Crystal  Case  Functional  Remark  Change in ideal work of separation per segregant atom, Rice-Wang thermodynamic model, segregant at its most favourable site on either fracture surface (negative if embrittling) [eV]
Nb-doped Σ11 (113)[1-10] symmetric tilt grain boundary in fcc Ir  areal solute density 1/0.86 nm⁻²  RPBE  only its sign in r2SCAN was checked against measurements  0.06